At the PET-MAD-S 1.6 (machine-learned potential) level, PdSbF6 [Fm-3m] shows a longitudinal sound speed in the polycrystalline material of 3.818 km s⁻¹, a v$_{t}$ (polycrystal) of 1.202 km s⁻¹ and a Θ$_{D}$ (elastic) of 153.6 K.
At the PET-MAD-S 1.6 (machine-learned potential) level, cubic Ag$_{16}$BiCa$_{4}$Sb$_{3}$ [No. 215] shows an average volume per atom of 21 Å3/atom.